Calculated properties

[transition-state theory on ωB97M-V//PBE0-D3(BJ)] the gas-phase reaction ZnH(vinyl) → Zn + C2H4 (remark: not checked against measurements; spin-contaminated): log10 of the high-pressure-limit rate constant in s⁻¹ at 200 °C = -22.8, log10 of the high-pressure-limit rate constant in s⁻¹ at 300 °C = -16.4, log10 of the high-pressure-limit rate constant in s⁻¹ at 400 °C = -11.9
[RPBE//r2SCAN+rVV10] LaF3 in its bulk form (P-3c1), etch reaction LaF3(s) + CH3COOH(g) → LaF2(CH3COO)(g) + HF(g) (remark: only r2SCAN+rVV10 has a lab check's verdict): overall reaction energy per removed atom = 2.33 eV
[HSE06 ΔSCF on r2SCAN+rVV10 geometries] NH2/NH-terminated a-Si3N4 (4.3 NH2 nm⁻², 4.3 NH nm⁻²), Zr atom (bonded to 4 N, and to N of the surface) of intact adsorbed Zr(NMe2)4, surface concentration Γ = 0.86 nm⁻² (remark: its lab check passed, but had no case like this; one small patch, and a learned potential made the glass; the surface is metastable, as it has a lower form; partly dissociated, with a bond stretched by over 18%; its calibration, in a metal, may not carry over; a bond of the surface opens; less sure for a transition metal in a compound): Zr 3d5/2 binding energy (referenced to the vacuum level of the adsorbate-free surface, calibrated to one measured line) = 184.99 eV
[DFT (LDA)] halite-structured Al0.67Sc0.33N with a cation-site Ca occupancy of 8.33% and an anion-site O occupancy of 8.33%, fully relaxed, single Al28Sc16Ca4N44O4 SQS (remark: not checked against measurements): lattice parameter a = 4.246 angstrom